First-principles data

* bismuth copper indium oxide (BiCu2InO4) (P2/m): DFT-PBE ρ_calc 6.704 g/cm^3, nearest-neighbor distance averaged over all atoms 1.952 Å, a-axis lattice constant 6.186 Å, lattice constant b 3.531 Å, length of lattice vector c 6.209 Å, lattice angle β of the conventional cell 109.9 degrees
* 2H-Ge, under 1.5 GPa: DFT (LDA) ρ_calc 5.518 g/cm^3, nearest-neighbor distance averaged over all atoms 2.418 Å, minimum nearest-neighbour distance for Ge 2.418 Å [experiment: Ge (Fd-3m) at ambient pressure: density 5.33 g/cm³ (300 K, intrinsic)]
* C36 NbCo2 (P63/mmc): DFT-PBEsol ρ_calc 9.539 g/cm^3, nearest-neighbor distance averaged over all atoms 2.476 Å, a-axis lattice constant 4.701 Å, length of lattice vector c 15.34 Å, Nb-site bond length averaged over the 16 nearest neighbours 2.785 Å [experiment: a = 4.74, c = 15.46 Å (C36)]
* TlSe-type TlInS2: DFT (r2SCAN) ρ_calc 6.090 g/cm^3, nearest-neighbor distance averaged over all atoms 2.711 Å, a-axis lattice constant 7.900 Å, length of lattice vector c 6.699 Å, S-site bond length averaged over the 2 nearest neighbours 2.499 Å
* bismuth antimonide (BiSb) (Fm-3m): DFT (LDA) ρ_calc 8.948 g/cm^3, nearest-neighbor distance averaged over all atoms 3.131 Å, a-axis lattice constant 6.262 Å, minimum nearest-neighbour distance for Bi 3.131 Å [experiment: BiSb (R-3m): density 8.392 g/cm³ (284.15 K, specific gravity of Bi-Sb alloy)]
* zinc blende BeS (F-43m): DFT-PBEsol ρ_calc 2.408 g/cm^3, nearest-neighbor distance averaged over all atoms 2.095 Å, a-axis lattice constant 4.839 Å, Be-site bond length averaged over the 4 nearest neighbours 2.095 Å [experiment: density 2.4 g/cm³ (298 K), a = 4.862 Å (zinc blende)]
* zinc blende WN: DFT-PBEsol ρ_calc 13.35 g/cm^3, nearest-neighbor distance averaged over all atoms 2.000 Å, a-axis lattice constant 4.618 Å, minimum nearest-neighbour distance for W 2.000 Å [experiment: WN (hexagonal, P-6m2): density 15940 kg/m³, or 15.94 g/cm³]
* tungsten oxide (WO3) (P-421m): DFT-PBEsol ρ_calc 6.897 g/cm^3, nearest-neighbor distance averaged over all atoms 1.808 Å, a-axis lattice constant 7.608 Å, length of lattice vector c 3.857 Å, minimum nearest-neighbour distance for W 1.793 Å [experiment: WO3 (monoclinic, P21/c): density 7.2 g/cm³]
* Na2SnMoO6 (R-3): DFT-PBEsol ρ_calc 5.052 g/cm^3, nearest-neighbor distance averaged over all atoms 2.012 Å, a-axis lattice constant 5.483 Å, length of lattice vector c 13.51 Å, Sn-site bond length averaged over the 3 nearest neighbours 2.052 Å
* millerite (NiS) (R3m): DFT-PBE ρ_calc 5.437 g/cm^3, nearest-neighbor distance averaged over all atoms 2.254 Å, a-axis lattice constant 9.575 Å, length of lattice vector c 3.142 Å, minimum nearest-neighbour distance for Ni 2.254 Å [experiment: density 5.4 g/cm³ (millerite, specific gravity of mineral), a = 9.607, c = 3.143 Å (millerite)]
* intermetallic AuAg (P63/mmc): DFT-PBE ρ_calc 11.87 g/cm^3, nearest-neighbor distance averaged over all atoms 2.774 Å, a-axis lattice constant 4.237 Å, length of lattice vector c 5.488 Å, Ag-site bond length averaged over the 6 nearest neighbours 2.805 Å
* Sn4TiS2Se8 (P3m1): rev-vdW-DF2 ρ_calc 5.429 g/cm^3, nearest-neighbor distance averaged over all atoms 2.671 Å, a-axis lattice constant 3.774 Å, length of lattice vector c 30.21 Å, Ti-site bond length averaged over the 6 nearest neighbours 2.564 Å
* SnSi2O6 (C2): DFT-PBE ρ_calc 3.364 g/cm^3, nearest-neighbor distance averaged over all atoms 1.676 Å, a-axis lattice constant 9.354 Å, lattice constant b 4.962 Å, length of lattice vector c 5.762 Å, lattice angle β of the conventional cell 90.66 degrees
* erbium arsenide (ErAs) (Fm-3m): DFT-PBE ρ_calc 8.116 g/cm^3, nearest-neighbor distance averaged over all atoms 2.915 Å, a-axis lattice constant 5.830 Å, Er-site bond length averaged over the 6 nearest neighbours 2.915 Å [experiment: a = 5.75 Å (NaCl type)]
* Nb2CSi (R-3m): DFT-PBEsol ρ_calc 6.749 g/cm^3, nearest-neighbor distance averaged over all atoms 2.312 Å, a-axis lattice constant 3.141 Å, length of lattice vector c 19.52 Å, Nb-site bond length averaged over the 3 nearest neighbours 2.165 Å
* WVN2 (Pmm2): DFT (r2SCAN) ρ_calc 11.56 g/cm^3, nearest-neighbor distance averaged over all atoms 2.119 Å, a-axis lattice constant 2.760 Å, lattice constant b 2.817 Å, length of lattice vector c 4.854 Å, W-site bond length averaged over the 6 nearest neighbours 2.144 Å